amorphous phase of In-Ga-Zn-O with 2:1:1 cation stoichiometry, O atom (neighbours Ga at 1.83 Å (which has 4 O), Ga at 1.91 Å (5 O), In at 2.07 Å (6 O)), defect-free, quenched sample 6
functional: r²SCAN ΔSCF
remark: not checked against measurements; a learned potential made the glass
O 1s core-level shift (CLS) from the mean O binding energy in the pristine film: 0.46 eV

TaN(001)–amorphous Al2O3–TaN(001) junction with O added at an areal density of 4.8 nm⁻², O atom (bonded to 3 Al at 1.81 to 1.82 Å; 3.7 Å into the amorphous Al2O3 from the electrode's outer plane) in a stack
functional: r²SCAN ΔSCF
remark: atoms' shifts narrowly missed their lab check; one small model of the interface; the stack has a lower, rebuilt form; the shift's zero is unsure by a few tenths of an eV
O 1s core-electron binding energy shift (ΔCEBE), zeroed at the mean for amorphous Al2O3 lying 3 to 5.5 Å from the metal: 0.43 eV

amorphous In-Ga-Zn oxide (In:Ga:Zn = 4:2:3), O atom (neighbours Ga at 1.87 Å (which has 4 O), Ga at 1.90 Å (4 O), In at 2.23 Å (5 O), In at 2.62 Å (5 O); 2.4 Å from the defect) at an O vacancy holding one H (charge +1; as H on metal; the missing O was bonded to 3 In; nearest metals In at 2.0 Å, In at 2.2 Å, In at 2.2 Å, Ga at 3.0 Å and Zn at 3.1 Å)
functional: LAK ΔSCF on r²SCAN geometries
remark: not checked against measurements; a learned potential made the glass; without the cell's charged background, about 0.2 eV higher per unit of positive charge
O 1s core-level shift (CLS) from the mean O binding energy in the pristine film: 0.56 eV

amorphous In-Ga-Zn oxide (In:Ga:Zn = 5:1:3), O atom (neighbours Ga at 1.84 Å (which has 4 O), Ga at 1.91 Å (3 O), In at 2.16 Å (6 O); 3.09 Å from the defect) at an O vacancy (charge 0; the missing O was bonded to 2 In, 1 Ga and 1 Zn; nearest metals Ga at 1.7 Å, Zn at 1.7 Å, In at 2.5 Å, In at 3.0 Å and Ga at 3.5 Å)
functional: LAK ΔSCF on r²SCAN geometries
remark: not checked against measurements; a learned potential made the glass
O 1s core-level shift (CLS) from the mean O binding energy in the pristine film: -0.22 eV

amorphous phase of In-Ga-Zn-O with 3:1:1 cation stoichiometry, O atom (of a hydroxyl; neighbours In at 2.20 Å (which has 5 O), In at 2.21 Å (6 O), In at 2.38 Å (6 O); H at 1.009 Å; 1.01 Å from the defect) at interstitial H (charge +1; as a hydroxyl; nearest metals In at 2.6 Å, In at 2.6 Å, In at 2.8 Å, In at 2.9 Å and In at 3.1 Å)
functional: r²SCAN ΔSCF
remark: a learned potential made the glass; without the cell's charged background, about 0.2 eV higher per unit of positive charge
O 1s core-level shift (CLS) from the mean O binding energy in the pristine film: 1.54 eV

bare Co(0001) surface, O atom (bonded to C, and to 3 Co of the surface; accepting an H bond from O) of intact adsorbed acetylacetone (enol), coverage 1.19 per nm²
functional: PBEsol ΔSCF on r²SCAN+rVV10 geometries
remark: not checked against measurements
core-level O 1s binding-energy shift (relative to O bonded to C in gaseous Hacac, after adding the adsorbate-free surface's work function): -0.77 eV

bare Cu(100) surface, O atom (in ClMoO2; bonded to Mo, and to 2 Cu of the surface) of reacted MoO2Cl2 (split into ClMoO2 (on Cu) and Cl (on Cu)), coverage 0.99 per nm²
functional: PBEsol ΔSCF on r²SCAN+rVV10 geometries
remark: not checked against measurements; other products may be lower
ΔBE(O 1s) vs. O bonded to Mo in MoO2Cl2(g) (adsorbate-free surface work function Φ added): -3.19 eV

monoclinic HfO2 [P21/c], interstitial Ir, charge +1, atom: O with 1 Ir at 2.06 Å and 3 Hf at 2.11 to 2.24 Å, 2.1 Å from the defect
functional: r²SCAN ΔSCF
remark: such values missed their lab check
O 1s binding energy shift with respect to the corresponding site in the pristine bulk: 0.94 eV
O 1s core-level shift with respect to the site-averaged pristine bulk value: 0.70 eV
initial-state contribution to the O 1s core-level shift relative to the same site in the perfect crystal: 1.14 eV
ΔEB(O 1s) due to final-state effects (vs. the same site in the pristine host): -0.20 eV

sinoite (disilicon dinitride oxide), Al-vacancy pair (AlSi–VN), charge 0, atom: O with 1 Si at 1.61 Å and 1 Al at 1.67 Å, 1.7 Å from the defect
functional: HSE06 ΔSCF on r²SCAN geometries
remark: such values missed their lab check
O 1s core-level binding energy shift from the defect-free crystal: -0.64 eV

TiN(001)–amorphous Al2O3–TiN(001) junction with O added at an areal density of 5.2 nm⁻², O atom (bonded to 3 Al at 1.78 to 1.82 Å; 2.7 Å from the defect's centre; 3.8 Å into the amorphous Al2O3 from the electrode's outer plane) at an O vacancy (3.9 Å into the amorphous Al2O3 from the electrode's outer plane) in a stack
functional: r²SCAN ΔSCF
remark: atoms' shifts narrowly missed their lab check; one small model of the interface; the stack has a lower, rebuilt form; the shift's zero is unsure by a few tenths of an eV
O 1s core-level shift relative to the mean binding energy 3 to 5.5 Å from the metal in defect-free amorphous Al2O3: 1.03 eV

amorphous phase of In-Ga-Zn-O with 1:1:4 cation stoichiometry, O atom (of a hydroxyl; neighbours Ga at 1.88 Å (which has 4 O), Zn at 2.05 Å (5 O), Zn at 2.24 Å (5 O); H at 1.010 Å; 1.01 Å from the defect) at interstitial H (charge +1; as a hydroxyl; nearest metals Zn at 2.3 Å, Ga at 2.4 Å, Ga at 2.7 Å, Zn at 2.8 Å and Zn at 3.2 Å)
functional: LAK ΔSCF on r²SCAN geometries
remark: a learned potential made the glass; includes a lasting rearrangement of the glass; without the cell's charged background, about 0.2 eV higher per unit of positive charge
O 1s core-level shift (CLS) from the mean O binding energy in the pristine film: 1.66 eV

interface model of monoclinic HfO2(001) on a-SiO2, O atom (bonded to 1 Si at 1.59 Å and 1 Hf at 2.01 Å with an angle of 142°; 1.3 Å from the defect's centre; 0.4 Å into the amorphous SiO2 from the interface) at an O vacancy (charge +2; 0.2 Å into the monoclinic HfO2 from the interface) in a stack
functional: PBEsol ΔSCF on HSE06 geometries
remark: atoms' shifts narrowly missed their lab check; one small model of the interface; includes a wider rearrangement of the stack; atoms move off their sites; the defect has rebonded away from its first site; not converged with the cell's size; includes this model's interface dipole
O 1s core-level shift relative to the mean binding energy inside the defect-free monoclinic HfO2: 0.81 eV
O 1s ΔBE, initial-state part (ref. mean line inside defect-free m-HfO2): 0.06 eV
final-state component of the O 1s CLS vs. the mean line in the interior of pristine m-HfO2: 0.75 eV